DFT results

* tungsten(IV) selenide (space group P63/mmc): a model fitted to full electron-phonon transport (PBEsol, on bands fitted to HSE06's, with spin-orbit coupling) n-type PF_max (averaged over directions, model fitted to full electron-phonon matrix elements) 47 μW/(cm K²)
* CuAlTeSe (space group Cc), carriers: electrons: a model fitted to full electron-phonon transport (PBEsol, on bands fitted to HSE06's, with spin-orbit coupling) n-type PF_max (averaged over directions, model fitted to full electron-phonon matrix elements) 12 μW/(cm K²)
* CuZn2AlSe4 (space group I-42m), carriers: electrons: a model fitted to full electron-phonon transport (PBEsol, on bands fitted to HSE06's) n-type PF_max (averaged over directions, model fitted to full electron-phonon matrix elements) 6.7 μW/(cm K²)
* 3C-carborundum (space group F-43m): a model fitted to full electron-phonon transport (PBEsol, on bands fitted to HSE06's) n-type PF_max (averaged over directions, model fitted to full electron-phonon matrix elements) 130 μW/(cm K²)
* copper aluminum telluride (space group P-4m2), carriers: electrons: a model fitted to full electron-phonon transport (PBEsol, on bands fitted to HSE06's, with spin-orbit coupling) n-type PF_max (averaged over directions, model fitted to full electron-phonon matrix elements) 31 μW/(cm K²)
* InGa3O6 (space group R3), carriers: electrons: a model fitted to full electron-phonon transport (PBEsol, on bands fitted to HSE06's) n-type PF_max (averaged over directions, model fitted to full electron-phonon matrix elements) 4.9 μW/(cm K²)
* CuAu-ordered CuAlSe2 (space group P-4m2), carriers: electrons: a model fitted to full electron-phonon transport (PBEsol, on bands fitted to HSE06's, with spin-orbit coupling) n-type PF_max (averaged over directions, model fitted to full electron-phonon matrix elements) 9.9 μW/(cm K²)
* InGa3N4 (space group Pmn21): a model fitted to full electron-phonon transport (PBEsol, on bands fitted to HSE06's) n-type PF_max (averaged over directions, model fitted to full electron-phonon matrix elements) 16 μW/(cm K²)
* SnGeBr8 (space group F-43m), carriers: electrons: a model fitted to full electron-phonon transport (PBEsol, on bands fitted to HSE06's) n-type PF_max (averaged over directions, model fitted to full electron-phonon matrix elements) 2.4 μW/(cm K²)
* boron monoselenide (space group P-3m1), carriers: electrons: a model fitted to full electron-phonon transport (PBEsol, on bands fitted to HSE06's) (remark: not converged) n-type PF_max (averaged over directions, model fitted to full electron-phonon matrix elements) 70 μW/(cm K²)
* Zn4GeO6 (space group P3), carriers: electrons: a model fitted to full electron-phonon transport (PBEsol, on bands fitted to HSE06's) n-type PF_max (averaged over directions, model fitted to full electron-phonon matrix elements) 2.5 μW/(cm K²)
* ZB gallium(III) arsenide, carriers: electrons: a model fitted to full electron-phonon transport (PBEsol, on bands fitted to HSE06's) n-type PF_max (averaged over directions, model fitted to full electron-phonon matrix elements) 29 μW/(cm K²)
* delafossite AgScO2 (space group R-3m), carriers: electrons: a model fitted to full electron-phonon transport (PBEsol, on bands fitted to HSE06's) n-type PF_max (averaged over directions, model fitted to full electron-phonon matrix elements) 6.4 μW/(cm K²)